[r²SCAN+rVV10] amorphous Si4O5N2, reaction Si-N + H2 → Si-H + H-N of one molecule with one Si-N bond, at one 1.73 Å bond picked as typical, with the attacked Si bonded to 2 O and 2 N, and the leaving N to 3 Si at angles of 131° and 131° to the bond, with the molecule beside it, before it reacts (remark: a learned potential made the glass): Si(attacked)–N(leaving) distance = 1.73 Å, distance of the molecule's attacking hydrogen atom from the attacked silicon atom = 5.61 Å, distance between the molecule's attacking and transferred hydrogen atoms = 0.75 Å, distance of the transferred hydrogen atom from the leaving nitrogen atom = 4.59 Å
[LAK with a full core hole on r²SCAN geometries] amorphous In-Ga mixed oxide with a molar In-to-Ga ratio of 3:1, O atom (of a hydroxyl; neighbours In at 2.19 Å (which has 5 O), In at 2.21 Å (6 O); H at 0.972 Å; 0.97 Å from the defect) at interstitial H (charge +1; as a hydroxyl; nearest metals In at 2.4 Å, In at 2.6 Å, Ga at 2.8 Å, In at 2.8 Å and In at 3.0 Å), 1 eV broadening applied, energy calibrant: measured ZnO peak (remark: not checked against measurements; a learned potential made the glass; includes a lasting rearrangement of the glass): oxygen K-edge photoabsorption cross section at peak 1 of 2 = 1.45 Mb, σ_abs at O K-edge peak 2 of 2 = 0.99 Mb